Calculated properties

crystal  symmetry  system  method  remark  isotropic ³¹P hyperfine coupling constant [MHz]  ³¹P anisotropic hyperfine coupling constant b (A∥ = a + 2b) [MHz]
zinc-blende GaP  F-43m  Os on Ga's site, charge 0, spin 1/2, about C3v symmetry, nucleus: P with 1 Os at 2.27 Å and 3 Ga at 2.37 to 2.40 Å, 2.27 Å from the atom with the most spin, mean of 3 alike  PBEsol on HSE06 geometries  the isotropic part lacks core polarization; in a test radical the isotropic part was over 25% off the all-electron value  -6.89  6.32